Simulation summary

- ferroelectric orthorhombic ZrO₂, (110) surface, thickness t = 3.6 Å: HSE06 E_vac − E_CBM 1.80 eV; vs experimental value: ZrO2 (phase not stated): electron affinity 2.4 eV
- orthorhombic ScPdCu [#63]: MACE-MPA-0 (machine-learned potential) Hill-averaged shear modulus GH 37.75 GPa, modulus of elasticity (Hill average) 100.5 GPa, νH 0.331, longitudinal sound speed in the polycrystalline material 4.575 km/s, transverse sound velocity vt of the polycrystalline aggregate 2.301 km/s, Debye temperature (elastic) 300.6 K
- Sc₂Zn₂Sn, (100) surface slab, with a thickness of about 10 Å, orientation given in the ordered crystal's own axes: HSE06 theoretical electronic band gap 0.00 eV
- orthorhombic CV₂, (110) surface, thickness t = 10.6 Å: r²SCAN vacuum work function 3.08 eV
- orthorhombic Ge₂Si [#20], Geᵢ[0], germanium-rich, 24 atoms/cell: PBEsol formation energy 2.13 eV
- tetragonal Ba₂MnO₄ [#139], (001) surface, thickness t = 13.1 Å: r²SCAN (remark: not the ground state) surface energy σ 0.36 J m⁻²
- trigonal Na₃Ag₃Mn₃Te₅S [#157], middle pair: HSE06 (remark: not the ground state) theoretical largest eigenvalue gap in the neighborhood of the Fermi level 1.079 eV, theoretical HOMO-LUMO gap 1.079 eV, net μ_spin per cell 30 Bohr magnetons, maximum site-projected spin moment 4.572 Bohr magnetons, energy of the pair relative to the two isolated defects -0.061 eV
- rhombohedral Sc₇BCl₁₂ [#148], Mg_{Sc} (next to 6 Cl), 1 out of 14: r²SCAN unit-cell parameter a 13.04 Å, c-axis length 8.945 Å, ⟨d⟩ from the doped site to its 6 NNs 2.496 Å, per-atom volume change ΔV/V0 0.152 %
- orthorhombic Cs₂TlAs [#38], (010) surface, thickness t = 5.6 Å: HSE12 E_vac − E_CBM 0.81 eV
- tetragonal Zr₂WGe₂ [#127], (100) surface, thickness t = 6.8 Å: WC vacuum work function 3.70 eV
- trigonal Hf₃S₃Se₂Te [#156], Bi_{Te}, 1 out of 4: rVV10 near-Fermi-level density of states (DOS, window half-width ≈ 0.4 eV) 0.237 states/eV per atom
- cubic K₂NiPbN₆O₁₂ [#202], v_{N}[0], 44-site supercell: PBEsol net μ_spin per cell 5 Bohr magnetons, maximum site-projected spin moment 1.365 Bohr magnetons